Calculated properties

amorphous 5:1:3 indium-gallium-zinc oxide, O atom (of a hydroxyl; neighbours In at 2.20 Å (which has 5 O), In at 2.21 Å (6 O), Zn at 2.38 Å (5 O); H at 0.965 Å; 0.97 Å from the defect) at interstitial H (charge -1; as a hydroxyl; nearest metals Zn at 2.6 Å, Zn at 2.6 Å, In at 2.6 Å, In at 2.6 Å and Ga at 2.7 Å) by HSE06 on r2SCAN geometries (remark: such values missed their lab check; a learned potential made the glass; metals trap two of the electrons, and in HSE06 such forms are almost never as stable as charge +1; includes a lasting rearrangement of the glass) → ¹⁷O quadrupolar coupling constant C_Q -6.15 MHz, EFG asymmetry parameter η 0.28
InGaZnO4 in the amorphous state, O atom (bonded to 1 In, 1 Ga and 1 Zn; 2.53 Å from the defect) at an O vacancy holding one H (charge -1; as H on metal; the missing O was bonded to 1 In and 2 Ga; nearest metals Ga at 1.7 Å, Ga at 1.8 Å, In at 2.4 Å, Zn at 2.8 Å and Zn at 3.2 Å) by r²SCAN (remark: such values missed their lab check; a learned potential made the glass; metals trap two of the electrons, and in HSE06 such forms are almost never as stable as charge +1) → ¹⁷O quadrupolar coupling constant C_Q 5.07 MHz, EFG asymmetry parameter η 0.52
amorphous In-Ga oxide (In:Ga = 2:1), O atom (bonded to 3 In and 1 Ga; 3.03 Å from the defect) at an O vacancy holding two H (charge 0; as two H on metals; the missing O was bonded to 2 In and 2 Ga; nearest metals Ga at 2.0 Å, Ga at 2.0 Å, In at 2.6 Å, In at 2.6 Å and Ga at 3.5 Å) by HSE06 on r2SCAN geometries (remark: such values missed their lab check; a learned potential made the glass) → ¹⁷O quadrupolar coupling constant C_Q 1.97 MHz
amorphous 2:1:2 indium-gallium-zinc oxide, O atom (bonded to 1 In, 1 Ga and 2 Zn; 2.52 Å from the defect) at interstitial H (charge -1; as H on metal; nearest metals Ga at 1.6 Å, Ga at 1.9 Å, Zn at 3.1 Å, In at 3.1 Å and Ga at 3.4 Å) by HSE06 on r2SCAN geometries (remark: such values missed their lab check; a learned potential made the glass; usually not the lowest form at this charge; includes a lasting rearrangement of the glass) → ¹⁷O quadrupolar coupling constant C_Q 4.24 MHz
amorphous 1:4:1 indium-gallium-zinc oxide, O atom (neighbours Ga at 1.87 Å (which has 5 O), Ga at 1.89 Å (5 O), In at 2.14 Å (6 O); 2.59 Å from the defect) at an O vacancy holding one H (charge -1; as H on metal; the missing O was bonded to 2 Ga; nearest metals Ga at 1.9 Å, Ga at 2.3 Å, Zn at 2.6 Å, Ga at 2.9 Å and Zn at 3.0 Å) by HSE06 on r2SCAN geometries (remark: such values missed their lab check; a learned potential made the glass; metals trap two of the electrons, and in HSE06 such forms are almost never as stable as charge +1) → ¹⁷O quadrupolar coupling constant C_Q 4.08 MHz, EFG asymmetry parameter η 0.59
amorphous Ga-Zn oxide (Ga:Zn = 5:1), O atom (of a hydroxyl; neighbours Ga at 1.89 Å (which has 4 O), Ga at 1.94 Å (4 O); H at 0.968 Å; 0.97 Å from the defect) at interstitial H (charge +1; as a hydroxyl; nearest metals Ga at 2.5 Å, Ga at 2.6 Å, Ga at 3.1 Å, Ga at 3.4 Å and Ga at 3.5 Å) by LAK on r2SCAN geometries (remark: such values missed their lab check; a learned potential made the glass) → ¹⁷O quadrupolar coupling constant C_Q 8.06 MHz, EFG asymmetry parameter η 0.68
amorphous Ga-Zn mixed oxide with a molar Ga-to-Zn ratio of 1:1, O atom (bonded to 1 Ga and 2 Zn; 3.87 Å from the defect) at an O vacancy holding one H (charge -1; as H on metal; the missing O was bonded to 2 Ga and 1 Zn; nearest metals Ga at 1.4 Å, Ga at 2.0 Å, Zn at 2.0 Å, Ga at 3.3 Å and Ga at 3.5 Å) by LAK on r2SCAN geometries (remark: such values missed their lab check; a learned potential made the glass; metals trap two of the electrons; includes a lasting rearrangement of the glass) → ¹⁷O quadrupolar coupling constant C_Q 4.44 MHz
amorphous 1:3:6 indium-gallium-zinc oxide, O atom (bonded to 4 Zn; 2.83 Å from the defect) at interstitial H (charge -1; as a hydroxyl; nearest metals Zn at 2.5 Å, Zn at 2.6 Å, In at 2.7 Å, In at 2.8 Å and In at 3.1 Å) by HSE06 on r2SCAN geometries (remark: such values missed their lab check; a learned potential made the glass; metals trap two of the electrons, and in HSE06 such forms are almost never as stable as charge +1) → ¹⁷O quadrupolar coupling constant C_Q 0.75 MHz